DFT results

## amorphous oxide of In and Zn in the atomic ratio 1:5, Zn atom (bonded to 5 O; 2.81 Å from the defect) at interstitial H (charge +1; as a hydroxyl; nearest metals Zn at 2.3 Å, Zn at 2.4 Å, Zn at 2.5 Å, Zn at 2.5 Å and Zn at 2.8 Å)
HSE06 on r2SCAN geometries results
remark: such values missed their lab check; a learned potential made the glass
nuclear quadrupole coupling constant C_Q of ⁶⁷Zn: 16.9 MHz

## non-crystalline In–Ga–Zn oxide with [In]:[Ga]:[Zn] = 2:1:3, Zn atom (with a share of the trapped electrons; neighbours O at 1.92, 1.97 and 1.97 Å; nearest metal In at 2.80 Å; 4.25 Å from the defect) at interstitial H (charge -1; as a hydroxyl; nearest metals Zn at 2.5 Å, In at 2.7 Å, Zn at 2.7 Å, Zn at 2.8 Å and In at 3.1 Å)
r²SCAN results
remark: such values missed their lab check; a learned potential made the glass; metals trap two of the electrons, and in HSE06 such forms are almost never as stable as charge +1; includes a lasting rearrangement of the glass
nuclear quadrupole coupling constant C_Q of ⁶⁷Zn: 27.9 MHz
quadrupole asymmetry parameter η: 0.39

## amorphous Ga-Zn oxide (Ga:Zn = 1:5), Zn atom (bonded to 4 O at 1.92 to 1.98 Å), defect-free, quenched sample 7
HSE06 on r2SCAN geometries results
remark: such values missed their lab check; a learned potential made the glass
nuclear quadrupole coupling constant C_Q of ⁶⁷Zn: -16.4 MHz

## non-crystalline In–Ga–Zn oxide with [In]:[Ga]:[Zn] = 1:2:1, Zn atom (bonded to 3 O; to 4 O without the defect; 2.72 Å from the defect) at an O vacancy holding two H (charge 0; as two H on metals; the missing O was bonded to 2 Ga and 1 Zn; nearest metals Ga at 1.7 Å, Zn at 2.6 Å, Ga at 2.6 Å, Ga at 3.1 Å and Ga at 3.1 Å)
HSE06 on r2SCAN geometries results
remark: such values missed their lab check; a learned potential made the glass; includes a lasting rearrangement of the glass
nuclear quadrupole coupling constant C_Q of ⁶⁷Zn: 45.3 MHz

## non-crystalline In–Ga–Zn oxide with [In]:[Ga]:[Zn] = 3:2:1, Zn atom (bonded to 4 O; to 5 O without the defect; 2.44 Å from the defect) at an O vacancy (charge +2; the missing O was bonded to 1 In, 2 Ga and 1 Zn; nearest metals In at 2.3 Å, Zn at 2.4 Å, Ga at 2.6 Å, Ga at 2.7 Å and Ga at 3.1 Å)
r²SCAN results
remark: such values missed their lab check; a learned potential made the glass
nuclear quadrupole coupling constant C_Q of ⁶⁷Zn: -22.9 MHz
quadrupole asymmetry parameter η: 0.75

## non-crystalline In–Ga–Zn oxide with [In]:[Ga]:[Zn] = 2:1:2, Zn atom (bonded to 4 O; 3.61 Å from the defect) at an O vacancy (charge +2; the missing O was bonded to 2 In and 1 Ga; nearest metals Ga at 2.0 Å, In at 2.2 Å, In at 2.5 Å, Ga at 3.3 Å and Zn at 3.6 Å)
LAK on r2SCAN geometries results
remark: such values missed their lab check; a learned potential made the glass; includes a lasting rearrangement of the glass
nuclear quadrupole coupling constant C_Q of ⁶⁷Zn: -21.2 MHz

## amorphous oxide of Ga and Zn in the atomic ratio 1:2, Zn atom (bonded to 4 O; 2.23 Å from the defect) at interstitial H (charge -1; as a hydroxyl; nearest metals Zn at 2.2 Å, Zn at 2.4 Å, Zn at 2.5 Å, Zn at 2.6 Å and Zn at 2.7 Å)
HSE06 on r2SCAN geometries results
remark: such values missed their lab check; a learned potential made the glass; metals trap two of the electrons, and in HSE06 such forms are almost never as stable as charge +1; includes a lasting rearrangement of the glass
nuclear quadrupole coupling constant C_Q of ⁶⁷Zn: 21.8 MHz

## non-crystalline In–Ga–Zn oxide with [In]:[Ga]:[Zn] = 5:1:6, Zn atom (bonded to 4 O; to 5 O without the defect; 2.85 Å from the defect) at an O vacancy with one H 3.3 Å away (charge -1; as H on metal; the missing O was bonded to 2 In and 2 Zn; the metals nearest to the vacant site are In at 1.6 Å, Zn at 1.8 Å, Zn at 2.0 Å, Zn at 2.3 Å and Zn at 3.6 Å)
r²SCAN results
remark: such values missed their lab check; a learned potential made the glass; it may ionize in a larger cell; metals trap two of the electrons, and in HSE06 such forms are almost never as stable as charge +1; the sign means little, as η is near 1
nuclear quadrupole coupling constant C_Q of ⁶⁷Zn: -13.9 MHz
quadrupole asymmetry parameter η: 0.92

## amorphous oxide of Ga and Zn in the atomic ratio 1:1, Zn atom (bonded to 4 O; 2.42 Å from the defect) at interstitial H (charge +1; as a hydroxyl; nearest metals Zn at 2.4 Å, Zn at 2.4 Å, Zn at 2.6 Å, Ga at 2.7 Å and Zn at 2.7 Å)
r²SCAN results
remark: such values missed their lab check; a learned potential made the glass; includes a lasting rearrangement of the glass
nuclear quadrupole coupling constant C_Q of ⁶⁷Zn: 15.6 MHz
quadrupole asymmetry parameter η: 0.59

## InGaZnO₄ quenched into the amorphous state at 3 K ps⁻¹, Zn atom (bonded to 4 O; to 5 O without the defect; 3.81 Å from the defect) at an O vacancy with one H 2.1 Å away (charge -1; as H on metal; the missing O was bonded to 2 In, 1 Ga and 1 Zn; the metals nearest to the vacant site are In at 1.3 Å, In at 2.1 Å, Ga at 2.3 Å, Zn at 2.7 Å and Ga at 3.4 Å)
r²SCAN results
remark: such values missed their lab check; a learned potential made the glass; metals trap two of the electrons, and in HSE06 such forms are almost never as stable as charge +1
nuclear quadrupole coupling constant C_Q of ⁶⁷Zn: -23.4 MHz
quadrupole asymmetry parameter η: 0.63

## non-crystalline In–Ga–Zn oxide with [In]:[Ga]:[Zn] = 3:1:1, Zn atom (bonded to 4 O at 1.91 to 2.06 Å), pristine, quenched model 7
r²SCAN results
remark: such values missed their lab check; a learned potential made the glass
nuclear quadrupole coupling constant C_Q of ⁶⁷Zn: -19.5 MHz
quadrupole asymmetry parameter η: 0.54

## amorphous In-Zn oxide (In:Zn = 1:3), Zn atom (bonded to 4 O; 3.99 Å from the defect) (the higher in coupling of 2 such) at an O vacancy with one H 3.0 Å away (charge -1; as H on metal; the missing O was bonded to 1 In and 3 Zn; the metals nearest to the vacant site are Zn at 1.4 Å, Zn at 1.5 Å, In at 2.1 Å, Zn at 2.5 Å and Zn at 3.2 Å)
HSE06 on r2SCAN geometries results
remark: such values missed their lab check; a learned potential made the glass; it may ionize in a larger cell; metals trap two of the electrons, and in HSE06 such forms are almost never as stable as charge +1
nuclear quadrupole coupling constant C_Q of ⁶⁷Zn: 29.2 MHz

## amorphous oxide of Ga and Zn in the atomic ratio 2:1, Zn atom (bonded to 3 O; 3.02 Å from the defect) at an O vacancy (charge +2; the missing O was bonded to 2 Ga and 1 Zn; nearest metals Zn at 2.6 Å, Zn at 3.0 Å, Ga at 3.1 Å, Ga at 3.2 Å and Ga at 3.6 Å)
LAK on r2SCAN geometries results
remark: such values missed their lab check; a learned potential made the glass
nuclear quadrupole coupling constant C_Q of ⁶⁷Zn: 54.8 MHz

## amorphous oxide of In and Zn in the atomic ratio 1:1, Zn atom (bonded to 4 O; 3.84 Å from the defect) at an O vacancy holding one H (charge +1; as H on metal; the missing O was bonded to 1 In and 2 Zn; nearest metals Zn at 1.7 Å, Zn at 1.9 Å, In at 2.2 Å, Zn at 3.3 Å and Zn at 3.5 Å)
HSE06 on r2SCAN geometries results
remark: such values missed their lab check; a learned potential made the glass
nuclear quadrupole coupling constant C_Q of ⁶⁷Zn: 24.2 MHz

## non-crystalline In–Ga–Zn oxide with [In]:[Ga]:[Zn] = 1:1:4, Zn atom (neighbours O at 2.00, 2.02 and 2.03 Å; H at 1.64 Å; nearest metal Zn at 2.86 Å; 1.64 Å from the defect) at interstitial H (charge -1; as H on metal; nearest metals Zn at 1.6 Å, Zn at 1.8 Å, Zn at 2.7 Å, Zn at 3.0 Å and Ga at 3.1 Å)
HSE06 on r2SCAN geometries results
remark: such values missed their lab check; a learned potential made the glass; usually not the lowest form at this charge
nuclear quadrupole coupling constant C_Q of ⁶⁷Zn: -19.4 MHz
quadrupole asymmetry parameter η: 0.31

## non-crystalline In–Ga–Zn oxide with [In]:[Ga]:[Zn] = 1:4:1, Zn atom (bonded to 5 O at 2.00 to 2.31 Å), pristine, quenched model 3
r²SCAN results
remark: such values missed their lab check; a learned potential made the glass
nuclear quadrupole coupling constant C_Q of ⁶⁷Zn: 27.0 MHz
quadrupole asymmetry parameter η: 0.40